Relaxed structures from a DFT study of these cases:
- tris(acetylacetonato)ruthenium adsorbed on a full inhibitor layer of bis(dimethylamino)dimethylsilane (bound by SiMe2(NMe2)2 → SiC6H17N2* + ½ H2; 1.9 per nm²) on bare Ru(0001)
- the reaction Ru(acac)3 → C15H20O6Ru* + H* (by C-H scission; Ru(acac)3 = tris(acetylacetonato)ruthenium) at a full inhibitor layer of bis(dimethylamino)dimethylsilane (bound by SiMe2(NMe2)2 → SiC6H17N2* + ½ H2; 1.9 per nm²) on bare Ru(0001)
- the reaction [C6H17N2Si]* + Ru(acac)3 → acac* + [C6H17N2Si]Ru(acac)2* (Ru(acac)3 = tris(acetylacetonato)ruthenium) at a full inhibitor layer of bis(dimethylamino)dimethylsilane (bound by SiMe2(NMe2)2 → SiC6H17N2* + ½ H2; 1.9 per nm²) on bare Ru(0001)
- the reaction Ru(acac)3 → Ru(acac)2* + acac* (Ru(acac)3 = tris(acetylacetonato)ruthenium) at a full inhibitor layer of bis(dimethylamino)dimethylsilane (bound by SiMe2(NMe2)2 → SiC6H17N2* + ½ H2; 1.9 per nm²) on bare Ru(0001)
- tris(acetylacetonato)ruthenium adsorbed on a full inhibitor layer of bis(dimethylamino)dimethylsilane (bound by SiMe2(NMe2)2 → SiC6H17N2* + ½ H2; 1.9 per nm²), less one molecule per cell, on bare Ru(0001)
- the reaction Ru(acac)3 → C15H20O6Ru* + H* (by C-H scission; Ru(acac)3 = tris(acetylacetonato)ruthenium) at a full inhibitor layer of bis(dimethylamino)dimethylsilane (bound by SiMe2(NMe2)2 → SiC6H17N2* + ½ H2; 1.9 per nm²), less one molecule per cell, on bare Ru(0001)
- the reaction Ru(acac)3 → Ru(acac)2* + acac* (Ru(acac)3 = tris(acetylacetonato)ruthenium) at a full inhibitor layer of bis(dimethylamino)dimethylsilane (bound by SiMe2(NMe2)2 → SiC6H17N2* + ½ H2; 1.9 per nm²), less one molecule per cell, on bare Ru(0001)

They can include metastable forms and reference structures, such as a clean host or a free molecule. Learned potentials proposed many of the starting structures, and made any amorphous part.

A slab (C33H72N6O6Ru101Si3, net moment 0.7 μB), relaxed in r2SCAN+rVV10 with the first 50 atoms held:
221
Lattice="13.485 0 0 -6.7425 11.6784 0 0 0 32.5" pbc="T T F"
Ru 0 1.557 6
Ru 2.697 1.557 6
Ru 5.394 1.557 6
Ru 8.091 1.557 6
Ru 10.788 1.557 6
Ru -1.349 3.893 6
Ru 1.348 3.893 6
Ru 4.045 3.893 6
Ru 6.742 3.893 6
Ru 9.439 3.893 6
Ru -2.697 6.229 6
Ru 0 6.229 6
Ru 2.697 6.229 6
Ru 5.394 6.229 6
Ru 8.091 6.229 6
Ru -4.046 8.564 6
Ru -1.349 8.564 6
Ru 1.348 8.564 6
Ru 4.045 8.564 6
Ru 6.742 8.564 6
Ru -5.394 10.9 6
Ru -2.697 10.9 6
Ru 0 10.9 6
Ru 2.697 10.9 6
Ru 5.394 10.9 6
Ru 1.348 0.779 8.126
Ru 4.045 0.779 8.126
Ru 6.742 0.779 8.126
Ru 9.439 0.779 8.126
Ru 12.136 0.779 8.126
Ru 0 3.114 8.126
Ru 2.697 3.114 8.126
Ru 5.394 3.114 8.126
Ru 8.091 3.114 8.126
Ru 10.788 3.114 8.126
Ru -1.349 5.45 8.126
Ru 1.348 5.45 8.126
Ru 4.045 5.45 8.126
Ru 6.742 5.45 8.126
Ru 9.439 5.45 8.126
Ru -2.697 7.786 8.126
Ru 0 7.786 8.126
Ru 2.697 7.786 8.126
Ru 5.394 7.786 8.126
Ru 8.091 7.786 8.126
Ru -4.046 10.121 8.126
Ru -1.349 10.121 8.126
Ru 1.348 10.121 8.126
Ru 4.045 10.121 8.126
Ru 6.742 10.121 8.126
Ru 5.393 1.558 10.244
Ru 8.087 1.555 10.238
Ru 10.802 1.561 10.25
Ru 5.4 6.22 10.25
Ru -1.348 8.583 10.219
Ru -5.4 10.905 10.241
Ru -0.012 10.896 10.25
Ru 2.695 10.898 10.241
Ru 5.394 10.903 10.245
Ru -0.008 1.563 10.271
Ru 2.69 1.556 10.25
Ru -1.34 3.883 10.255
Ru 1.344 3.89 10.261
Ru 4.059 3.892 10.258
Ru 6.73 3.898 10.271
Ru 9.445 3.892 10.254
Ru -2.7 6.227 10.258
Ru 0.001 6.235 10.264
Ru 2.704 6.222 10.251
Ru 8.085 6.225 10.253
Ru -4.047 8.56 10.256
Ru 1.343 8.561 10.258
Ru 4.045 8.564 10.258
Ru 6.745 8.567 10.251
Ru -2.69 10.902 10.252
Ru 4.038 0.749 12.288
Ru 6.749 0.729 12.282
Ru 1.389 0.773 12.283
Ru 9.4 0.759 12.263
Ru 2.685 3.088 12.273
Ru 8.103 3.109 12.265
Ru 10.743 3.118 12.343
Ru -1.356 5.445 12.286
Ru 4.02 5.449 12.342
Ru 1.349 5.479 12.279
Ru 9.442 5.472 12.285
Ru -2.692 7.788 12.324
Ru 0.004 7.797 12.338
Ru 2.68 7.797 12.291
Ru 5.389 7.817 12.278
Ru 8.112 7.808 12.281
Ru -4.088 10.141 12.291
Ru 1.378 10.134 12.292
Ru 4.026 10.091 12.282
Ru 6.755 10.094 12.285
Ru 12.13 0.739 12.363
Ru 0.024 3.127 12.414
Ru 5.4 3.073 12.371
Ru 6.764 5.477 12.383
Ru -1.356 10.128 12.398
C -1.415 8.756 14.042
H -2.242 7.93 14.146
H -0.463 8.175 14.299
C 10.44 3.039 14.468
C 3.817 5.371 14.476
N 12.088 0.572 14.607
H 7.599 2.668 14.605
N 5.503 2.968 14.626
H -1.288 5.049 14.587
H 5.545 7.468 14.557
H 4.178 10.505 14.623
H 0.698 0.207 14.739
N -0.143 3.251 14.739
N 6.721 5.683 14.66
H 7.297 7.715 14.725
H 6.421 10.447 14.745
H 9.968 0.317 14.778
H 4.453 1.156 14.801
H 6.625 1.205 14.768
H 9.557 2.468 14.774
H 3.431 2.602 14.791
H 2.944 4.784 14.769
H 8.794 5.94 14.835
H 3.654 8.316 14.836
H -4.281 9.598 14.819
H 10.326 4.045 14.884
H 0.451 5.276 14.869
H 3.648 6.364 14.886
C 6.454 7.09 15.045
H 1.442 1.903 15.131
C 6.706 2.256 15.073
C -0.414 4.653 15.125
H 0.758 10.373 15.127
C 4.155 11.503 15.082
C 6.501 11.481 15.118
C 4.365 2.189 15.159
Si 11.913 2.26 15.188
H 8.247 4.298 15.172
Si 5.331 4.674 15.187
C 8.002 5.343 15.304
H -3.74 11.198 15.308
H 1.821 3.607 15.363
H 2.062 7.746 15.408
C 1.054 2.849 15.499
H 2.534 9.438 15.528
C 2.896 8.417 15.62
C -3.715 10.143 15.59
Si -1.964 9.518 15.693
H -2.704 6.499 15.798
H 6.329 7.203 16.131
C 0.517 10.725 16.135
H 7.677 0.056 16.24
H 6.818 2.291 16.167
H -0.607 4.745 16.204
H 4.177 11.363 16.172
H 6.498 11.437 16.213
H 4.368 2.172 16.259
N -0.917 10.745 16.315
H 7.972 5.576 16.377
H -3.959 7.576 16.437
H -4.24 10.008 16.541
H 0.842 2.777 16.574
H -0.214 7.091 16.573
C -2.972 7.156 16.644
N -2.011 8.217 16.872
H 1.035 10.099 16.877
C 3.47 8.241 16.988
C 11.827 2.161 17.065
C 5.382 4.638 17.067
O 4.551 8.878 17.214
H 10.807 1.876 17.34
C -0.738 7.697 17.333
H 1.69 0.586 17.435
H 12.487 1.423 17.525
H -1.468 3.132 17.531
H 6.212 4.064 17.487
H 4.453 4.214 17.458
H 5.448 5.652 17.471
H -3.057 6.52 17.532
H 1.949 6.861 17.506
H -0.069 8.506 17.625
C -1.297 11.298 17.604
H 5.86 0.629 17.72
H -2.383 11.367 17.684
C 2.776 7.434 17.904
H -0.885 7.056 18.212
H -0.934 10.69 18.449
C 1.577 0.395 18.507
O 6.339 10.811 18.489
H 8.961 1.124 18.675
C -5.885 10.771 18.724
H 0.987 1.212 18.927
H 2.566 0.392 18.961
O 3.583 10.632 18.983
H 8.556 6.351 19.107
Ru 5.106 9.339 19.113
C -5.156 9.65 19.119
O 6.614 7.998 19.199
H -4.09 9.782 19.25
C 3.043 7.293 19.267
C 7.83 8.347 19.305
H 1.508 5.785 19.487
H -3.666 7.535 19.544
H 7.949 0.012 19.581
C 8.843 0.638 19.647
C 8.779 7.248 19.686
O 3.911 7.956 19.927
C 3.293 11.444 19.925
C 2.26 6.302 20.081
H 8.691 1.393 20.415
H 2.945 5.569 20.512
H 8.616 6.998 20.738
H 1.776 6.814 20.915
O 5.629 9.853 20.974
C 3.962 11.557 21.15
C 5.046 10.792 21.609
H 10.328 0.628 21.833
H 6.654 11.374 22.88
C 5.612 11.06 22.975
H 11.798 0.147 23.512
H 5.609 10.134 23.553

A slab (C33H72N6O6Ru101Si3, net moment 0.7 μB), relaxed in r2SCAN+rVV10 with the first 50 atoms held:
221
Lattice="13.485 0 0 -6.7425 11.6784 0 0 0 32.5" pbc="T T F"
Ru 0 1.557 6
Ru 2.697 1.557 6
Ru 5.394 1.557 6
Ru 8.091 1.557 6
Ru 10.788 1.557 6
Ru -1.349 3.893 6
Ru 1.348 3.893 6
Ru 4.045 3.893 6
Ru 6.742 3.893 6
Ru 9.439 3.893 6
Ru -2.697 6.229 6
Ru 0 6.229 6
Ru 2.697 6.229 6
Ru 5.394 6.229 6
Ru 8.091 6.229 6
Ru -4.046 8.564 6
Ru -1.349 8.564 6
Ru 1.348 8.564 6
Ru 4.045 8.564 6
Ru 6.742 8.564 6
Ru -5.394 10.9 6
Ru -2.697 10.9 6
Ru 0 10.9 6
Ru 2.697 10.9 6
Ru 5.394 10.9 6
Ru 1.348 0.779 8.126
Ru 4.045 0.779 8.126
Ru 6.742 0.779 8.126
Ru 9.439 0.779 8.126
Ru 12.136 0.779 8.126
Ru 0 3.114 8.126
Ru 2.697 3.114 8.126
Ru 5.394 3.114 8.126
Ru 8.091 3.114 8.126
Ru 10.788 3.114 8.126
Ru -1.349 5.45 8.126
Ru 1.348 5.45 8.126
Ru 4.045 5.45 8.126
Ru 6.742 5.45 8.126
Ru 9.439 5.45 8.126
Ru -2.697 7.786 8.126
Ru 0 7.786 8.126
Ru 2.697 7.786 8.126
Ru 5.394 7.786 8.126
Ru 8.091 7.786 8.126
Ru -4.046 10.121 8.126
Ru -1.349 10.121 8.126
Ru 1.348 10.121 8.126
Ru 4.045 10.121 8.126
Ru 6.742 10.121 8.126
Ru 2.691 1.555 10.249
Ru 5.394 1.559 10.248
Ru 8.087 1.554 10.239
Ru 2.705 6.222 10.247
Ru 5.401 6.22 10.249
Ru -1.348 8.582 10.217
Ru -5.399 10.905 10.241
Ru -0.013 10.896 10.25
Ru 2.698 10.899 10.245
Ru 5.393 10.903 10.247
Ru -0.009 1.56 10.27
Ru 10.802 1.559 10.251
Ru -1.343 3.882 10.25
Ru 1.345 3.888 10.255
Ru 4.057 3.888 10.258
Ru 6.728 3.9 10.273
Ru 9.443 3.892 10.254
Ru -2.701 6.228 10.258
Ru 0.003 6.235 10.259
Ru 8.087 6.225 10.251
Ru -4.045 8.561 10.256
Ru 1.347 8.56 10.261
Ru 4.043 8.566 10.259
Ru 6.745 8.568 10.251
Ru -2.687 10.902 10.252
Ru 6.746 0.73 12.283
Ru 1.391 0.772 12.285
Ru 4.04 0.752 12.291
Ru 9.401 0.761 12.266
Ru 2.684 3.086 12.274
Ru 8.099 3.11 12.266
Ru 10.739 3.116 12.34
Ru -1.358 5.442 12.281
Ru 4.019 5.448 12.333
Ru 1.355 5.479 12.273
Ru 9.441 5.471 12.284
Ru -2.697 7.788 12.328
Ru 0.01 7.794 12.336
Ru 2.68 7.797 12.295
Ru 5.386 7.822 12.275
Ru 8.116 7.815 12.279
Ru -4.085 10.143 12.292
Ru 1.381 10.133 12.297
Ru 4.025 10.085 12.291
Ru 6.759 10.098 12.285
Ru 12.134 0.735 12.373
Ru 0.013 3.129 12.393
Ru 5.395 3.083 12.378
Ru 6.77 5.49 12.384
Ru -1.352 10.121 12.398
C -1.378 8.693 14.013
H -2.236 7.903 14.156
H -0.436 8.074 14.255
H 7.622 2.762 14.539
C 10.433 3.04 14.466
H -1.344 5.081 14.507
C 3.839 5.498 14.467
H 5.575 7.554 14.545
N 12.095 0.586 14.629
N 5.526 3.043 14.645
N -0.158 3.304 14.665
N 6.744 5.755 14.666
H 7.333 7.783 14.698
H 4.16 10.521 14.673
H 0.705 0.224 14.788
H 9.978 0.347 14.777
H 6.673 1.299 14.831
H 9.562 2.457 14.78
H 2.934 5.016 14.842
H 0.401 5.342 14.773
H 3.748 6.546 14.753
H 6.431 10.469 14.826
H 4.495 1.227 14.854
H 3.467 2.664 14.915
H 10.307 4.046 14.88
H 8.816 6.025 14.865
C -0.451 4.705 15.036
C 6.486 7.168 15.028
H -4.14 9.64 14.951
H 0.99 9.954 14.97
H 1.408 1.955 15.119
C 6.757 2.366 15.074
H 1.851 3.656 15.061
C 4.152 11.533 15.109
C 4.42 2.254 15.23
Si 11.929 2.292 15.175
H 8.275 4.378 15.191
Si 5.34 4.759 15.177
C 6.505 11.511 15.173
C 8.022 5.421 15.323
H -3.511 11.242 15.272
C 1.08 2.958 15.379
C -3.507 10.216 15.643
Si -1.785 9.501 15.68
H 1.238 11.549 15.684
H 3.68 8.667 15.885
C 0.818 10.552 15.872
H -0.64 4.801 16.114
H 6.372 7.296 16.115
H 6.929 2.465 16.156
H -2.69 6.423 16.223
N -0.593 10.641 16.183
H 4.157 11.431 16.203
H 4.482 2.23 16.328
H 6.497 11.508 16.271
H 7.981 5.651 16.397
H 0.954 3.045 16.466
H -3.849 7.726 16.54
H 2.263 7.868 16.609
H -3.974 10.181 16.632
H 3.845 7.113 16.702
C 3.326 8.074 16.729
H 1.397 10.114 16.701
H -0.165 6.957 16.84
C -2.915 7.277 16.886
N -1.858 8.266 16.916
C 11.914 2.271 17.045
C 5.379 4.711 17.063
H 1.954 0.817 17.164
H 6.335 0.645 17.434
H 11.03 1.723 17.378
H -1.656 3.286 17.443
H 4.417 4.365 17.45
C -0.826 11.309 17.45
H -0.725 1.778 17.526
H 6.154 4.062 17.48
H 5.542 5.709 17.48
C -0.626 7.742 17.465
H 0.104 8.543 17.584
H -1.897 11.39 17.647
H -3.092 6.871 17.891
C 3.642 8.74 18.034
O 4.714 9.424 18.056
C 2.022 0.8 18.254
H -0.363 10.777 18.296
H 3.07 0.714 18.537
H -0.806 7.303 18.455
H 1.624 1.747 18.625
O 6.672 11.506 18.67
H 9.396 2.444 18.755
C -5.547 11.349 18.803
H 1.919 7.882 18.919
C 2.791 8.488 19.123
O 10.63 0.076 19.279
H -3.832 10.234 19.346
H 8.334 1.176 19.356
C -4.914 10.245 19.369
C 9.144 1.851 19.639
Ru 5.323 10.424 19.708
H 8.394 7.038 19.92
C 7.935 9.119 19.925
C 10.336 1.039 20.067
H -3.663 8.081 20.128
O 6.687 8.984 20.093
H 8.802 2.526 20.422
C 8.771 7.954 20.378
C 3.004 8.848 20.453
O 3.996 9.523 20.893
H 1.194 7.856 21.097
C 11.018 1.382 21.239
O 5.963 11.373 21.35
H 8.667 7.837 21.459
C 2.031 8.414 21.511
C 12.131 0.737 21.802
H 10.641 2.241 21.778
H 1.657 9.294 22.039
H 2.548 7.796 22.249
H 0.306 1.479 22.915
C 12.73 1.275 23.071
H -1.25 2.181 23.412
H 12.663 0.512 23.849

A slab (C18H51N6Ru100Si3), relaxed in r2SCAN+rVV10 with the first 50 atoms held:
178
Lattice="13.485 0 0 -6.7425 11.6784 0 0 0 25" pbc="T T F"
Ru 0 1.557 6
Ru 2.697 1.557 6
Ru 5.394 1.557 6
Ru 8.091 1.557 6
Ru 10.788 1.557 6
Ru -1.349 3.893 6
Ru 1.348 3.893 6
Ru 4.045 3.893 6
Ru 6.742 3.893 6
Ru 9.439 3.893 6
Ru -2.697 6.229 6
Ru 0 6.229 6
Ru 2.697 6.229 6
Ru 5.394 6.229 6
Ru 8.091 6.229 6
Ru -4.046 8.564 6
Ru -1.349 8.564 6
Ru 1.348 8.564 6
Ru 4.045 8.564 6
Ru 6.742 8.564 6
Ru -5.394 10.9 6
Ru -2.697 10.9 6
Ru 0 10.9 6
Ru 2.697 10.9 6
Ru 5.394 10.9 6
Ru 1.348 0.779 8.126
Ru 4.045 0.779 8.126
Ru 6.742 0.779 8.126
Ru 9.439 0.779 8.126
Ru 12.136 0.779 8.126
Ru 0 3.114 8.126
Ru 2.697 3.114 8.126
Ru 5.394 3.114 8.126
Ru 8.091 3.114 8.126
Ru 10.788 3.114 8.126
Ru -1.349 5.45 8.126
Ru 1.348 5.45 8.126
Ru 4.045 5.45 8.126
Ru 6.742 5.45 8.126
Ru 9.439 5.45 8.126
Ru -2.697 7.786 8.126
Ru 0 7.786 8.126
Ru 2.697 7.786 8.126
Ru 5.394 7.786 8.126
Ru 8.091 7.786 8.126
Ru -4.046 10.121 8.126
Ru -1.349 10.121 8.126
Ru 1.348 10.121 8.126
Ru 4.045 10.121 8.126
Ru 6.742 10.121 8.126
Ru 2.692 1.557 10.248
Ru 5.394 1.561 10.247
Ru 8.088 1.555 10.238
Ru 2.705 6.221 10.248
Ru -1.348 8.582 10.217
Ru 6.745 8.567 10.249
Ru -5.398 10.905 10.237
Ru -2.687 10.903 10.25
Ru -0.013 10.897 10.248
Ru 2.697 10.901 10.243
Ru 5.393 10.902 10.245
Ru -0.009 1.561 10.271
Ru 10.802 1.559 10.254
Ru -1.342 3.882 10.255
Ru 1.344 3.888 10.259
Ru 4.057 3.891 10.26
Ru 6.728 3.901 10.273
Ru 9.444 3.892 10.255
Ru -2.7 6.227 10.256
Ru 0.002 6.234 10.259
Ru 5.4 6.219 10.251
Ru 8.086 6.224 10.251
Ru -4.045 8.561 10.253
Ru 1.346 8.56 10.26
Ru 4.042 8.565 10.256
Ru 6.747 0.732 12.281
Ru 1.394 0.771 12.283
Ru 4.04 0.751 12.29
Ru 9.401 0.761 12.265
Ru 2.684 3.087 12.276
Ru 8.099 3.109 12.266
Ru -1.359 5.441 12.282
Ru 1.351 5.477 12.274
Ru 4.015 5.461 12.347
Ru 9.443 5.471 12.284
Ru -2.699 7.787 12.328
Ru 0.009 7.791 12.336
Ru 2.681 7.797 12.293
Ru 5.384 7.824 12.274
Ru 8.118 7.815 12.278
Ru -4.086 10.143 12.289
Ru 1.382 10.136 12.295
Ru 4.025 10.085 12.287
Ru 6.762 10.094 12.282
Ru 12.136 0.729 12.372
Ru 0.02 3.126 12.402
Ru 5.398 3.086 12.377
Ru 10.741 3.115 12.352
Ru 6.77 5.492 12.386
Ru -1.353 10.124 12.396
C -1.376 8.695 14
H -2.243 7.914 14.151
H -0.438 8.059 14.234
H 7.629 2.803 14.547
C 10.45 3.013 14.489
C 3.821 5.518 14.493
N 12.117 0.555 14.642
N 5.527 3.048 14.645
H -1.311 5.047 14.562
H 5.548 7.544 14.55
H 0.73 0.198 14.748
N -0.133 3.268 14.704
N 6.734 5.759 14.673
H 7.302 7.794 14.708
H 4.197 10.475 14.705
H 10.006 0.296 14.78
H 4.542 1.209 14.848
H 6.706 1.325 14.843
H 9.576 2.425 14.79
H 2.927 4.99 14.83
H 0.432 5.301 14.809
H 6.462 10.443 14.818
H 3.476 2.617 14.88
H 10.32 4.016 14.906
H 8.801 6.064 14.875
H 3.703 6.547 14.851
H 0.994 9.976 14.853
C 6.461 7.169 15.034
H 1.436 1.912 15.144
C 6.769 2.394 15.081
H 1.872 3.616 15.126
C -0.418 4.668 15.084
H -4.133 9.611 15.126
C 4.182 11.495 15.12
C 4.434 2.235 15.216
Si 11.947 2.262 15.18
H 8.292 4.404 15.182
Si 5.328 4.762 15.175
C 6.54 11.487 15.155
C 8.018 5.441 15.326
H -3.46 11.214 15.299
C 1.101 2.908 15.42
Si -1.729 9.478 15.688
C -3.445 10.213 15.733
H 1.311 11.505 15.675
C 0.873 10.507 15.805
H 6.345 7.284 16.122
H 6.932 2.504 16.164
H -0.59 4.763 16.166
H -2.588 6.387 16.166
N -0.521 10.611 16.169
H 4.178 11.418 16.217
H 4.477 2.218 16.315
H 6.572 11.496 16.254
H 7.973 5.657 16.403
H 0.97 2.978 16.509
H -0.02 6.967 16.634
H -3.741 7.668 16.556
H 1.476 9.981 16.565
H -3.832 10.253 16.755
C -2.797 7.216 16.864
N -1.747 8.213 16.896
C 11.936 2.211 17.067
C 5.36 4.718 17.062
C -0.481 7.669 17.349
H 6.497 0.594 17.425
H 11 1.764 17.411
H 4.438 4.271 17.44
C -0.706 11.277 17.445
H -0.729 1.65 17.521
H -1.521 3.224 17.477
H 6.199 4.169 17.497
H 5.395 5.736 17.459
H 0.232 8.473 17.526
H -1.768 11.403 17.665
H -2.944 6.776 17.859
H -0.619 7.129 18.293
H -0.253 10.721 18.281

A slab (C33H72N6O6Ru101Si3, net moment 0.7 μB), relaxed in r2SCAN+rVV10 with the first 50 atoms held:
221
Lattice="13.485 0 0 -6.7425 11.6784 0 0 0 32.5" pbc="T T F"
Ru 0 1.557 6
Ru 2.697 1.557 6
Ru 5.394 1.557 6
Ru 8.091 1.557 6
Ru 10.788 1.557 6
Ru -1.349 3.893 6
Ru 1.348 3.893 6
Ru 4.045 3.893 6
Ru 6.742 3.893 6
Ru 9.439 3.893 6
Ru -2.697 6.229 6
Ru 0 6.229 6
Ru 2.697 6.229 6
Ru 5.394 6.229 6
Ru 8.091 6.229 6
Ru -4.046 8.564 6
Ru -1.349 8.564 6
Ru 1.348 8.564 6
Ru 4.045 8.564 6
Ru 6.742 8.564 6
Ru -5.394 10.9 6
Ru -2.697 10.9 6
Ru 0 10.9 6
Ru 2.697 10.9 6
Ru 5.394 10.9 6
Ru 1.348 0.779 8.126
Ru 4.045 0.779 8.126
Ru 6.742 0.779 8.126
Ru 9.439 0.779 8.126
Ru 12.136 0.779 8.126
Ru 0 3.114 8.126
Ru 2.697 3.114 8.126
Ru 5.394 3.114 8.126
Ru 8.091 3.114 8.126
Ru 10.788 3.114 8.126
Ru -1.349 5.45 8.126
Ru 1.348 5.45 8.126
Ru 4.045 5.45 8.126
Ru 6.742 5.45 8.126
Ru 9.439 5.45 8.126
Ru -2.697 7.786 8.126
Ru 0 7.786 8.126
Ru 2.697 7.786 8.126
Ru 5.394 7.786 8.126
Ru 8.091 7.786 8.126
Ru -4.046 10.121 8.126
Ru -1.349 10.121 8.126
Ru 1.348 10.121 8.126
Ru 4.045 10.121 8.126
Ru 6.742 10.121 8.126
Ru 2.689 1.556 10.248
Ru 5.392 1.553 10.241
Ru 8.088 1.557 10.234
Ru 10.8 1.565 10.243
Ru 5.398 6.219 10.243
Ru 8.086 6.224 10.248
Ru -1.352 8.583 10.23
Ru 6.747 8.568 10.244
Ru -5.4 10.906 10.238
Ru 2.692 10.895 10.233
Ru 5.391 10.906 10.244
Ru -0.009 1.566 10.265
Ru -1.342 3.883 10.252
Ru 1.345 3.893 10.262
Ru 4.057 3.891 10.253
Ru 6.732 3.894 10.262
Ru 9.442 3.894 10.252
Ru -2.706 6.224 10.256
Ru 0.002 6.232 10.257
Ru 2.705 6.237 10.259
Ru -4.049 8.56 10.251
Ru 1.361 8.551 10.27
Ru 4.045 8.554 10.26
Ru -2.693 10.902 10.25
Ru -0.011 10.898 10.266
Ru 4.033 0.749 12.284
Ru 6.751 0.737 12.283
Ru 12.122 0.749 12.346
Ru 1.383 0.779 12.278
Ru 9.403 0.759 12.255
Ru 2.682 3.092 12.269
Ru 8.101 3.105 12.261
Ru 10.737 3.12 12.339
Ru -1.359 5.447 12.281
Ru 4.023 5.434 12.327
Ru 1.346 5.474 12.279
Ru 9.436 5.47 12.283
Ru -2.706 7.788 12.327
Ru -0.034 7.793 12.3
Ru 5.441 7.789 12.295
Ru 8.091 7.804 12.274
Ru -4.09 10.141 12.287
Ru 1.348 10.144 12.288
Ru 4.046 10.144 12.285
Ru 6.762 10.105 12.277
Ru 0.022 3.135 12.408
Ru 5.401 3.068 12.356
Ru 6.759 5.468 12.374
Ru -1.381 10.114 12.401
Ru 2.648 7.796 12.485
H 4.13 8.55 13.284
C -1.576 8.788 14.094
H -2.422 7.977 14.169
C 3.85 5.361 14.447
H -0.673 8.189 14.385
C 10.424 3.052 14.466
H -1.351 5.057 14.533
H 2.188 9.469 14.501
N 12.062 0.599 14.573
H 7.567 2.531 14.624
N 5.479 2.908 14.588
N 6.723 5.617 14.645
H 5.586 7.438 14.628
C 2.16 8.375 14.611
H 0.671 0.252 14.672
H 9.941 0.34 14.736
H 4.355 1.132 14.689
H 6.533 1.103 14.738
H 3.393 2.625 14.719
N -0.164 3.285 14.716
H 1.126 8.059 14.72
H -4.438 9.77 14.704
H 4.157 10.515 14.661
H 6.405 10.477 14.693
H 9.546 2.475 14.772
H 2.926 4.903 14.802
H 0.392 5.319 14.783
H 8.804 5.822 14.784
H 3.799 6.391 14.794
H 7.345 7.63 14.772
H 10.306 4.056 14.881
C 6.644 2.148 15.058
C 4.305 2.159 15.079
H 8.221 4.182 15.065
C -0.459 4.691 15.067
C 6.49 7.016 15.082
H 0.527 10.464 15.089
C 4.127 11.537 15.062
C 6.483 11.514 15.061
H 1.408 1.944 15.182
Si 11.904 2.281 15.171
Si 5.327 4.61 15.166
C 8.005 5.225 15.244
H 1.815 3.657 15.28
H -3.894 11.314 15.354
C 1.04 2.921 15.484
C -3.903 10.24 15.546
Si -2.173 9.567 15.721
C 2.822 8.07 15.905
H -0.641 4.81 16.146
H -2.934 6.474 16.06
C 0.331 10.7 16.137
H 4.295 2.099 16.177
H 6.719 2.161 16.155
H 1.416 6.505 16.217
H 6.378 7.082 16.172
H 4.136 11.433 16.154
H 6.491 11.467 16.152
H 8.009 5.417 16.326
H -4.217 7.679 16.29
O 3.867 8.711 16.271
N -1.101 10.763 16.348
H 0.789 11.673 16.344
H -4.489 10.04 16.448
H 0.845 2.929 16.565
C 2.17 7.099 16.715
C -3.303 7.274 16.727
H 0.851 9.971 16.773
N -2.324 8.318 16.933
C 11.868 2.188 17.049
C 5.35 4.513 17.037
H -0.669 6.985 17.067
H 10.892 1.815 17.365
H 4.445 4.008 17.386
H -0.871 1.527 17.494
H -1.5 3.182 17.493
H 6.208 3.975 17.451
H 5.338 5.512 17.479
H 1.222 0.222 17.625
C -1.155 7.806 17.617
C -1.466 11.345 17.625
H 5.68 0.685 17.71
H -3.568 6.803 17.681
H -2.553 11.407 17.72
H -0.408 8.585 17.763
H 8.811 1.058 17.883
O 5.826 10.332 17.994
H 0.903 5.248 18.054
C 2.321 6.884 18.071
O 3.062 10.444 18.218
Ru 4.381 8.935 18.288
H 7.848 5.774 18.446
O 5.745 7.46 18.428
C 7.011 10.153 18.448
H -1.089 10.767 18.484
H -1.436 7.413 18.604
C -5.649 11.405 18.591
C 1.555 5.779 18.746
C 6.939 7.679 18.815
C 7.57 8.932 18.836
C 8.735 0.736 18.923
O 3.056 7.567 18.874
H -4.666 11.196 19.009
H 7.708 0.394 19.079
H 0.564 0.424 19.246
H 2.263 5.073 19.187
H -4.891 8.954 19.184
C 2.944 11.278 19.18
C 7.681 6.459 19.282
H 8.921 1.58 19.585
H 0.96 6.188 19.566
H 8.643 6.709 19.727
H 7.062 5.929 20.007
O 4.816 9.18 20.221
C 3.573 11.203 20.428
C 4.42 10.188 20.891
H 10.09 0.319 21.126
H 6.016 10.143 22.304
C 4.928 10.231 22.306
H 4.637 11.144 22.82
H 4.537 9.372 22.855
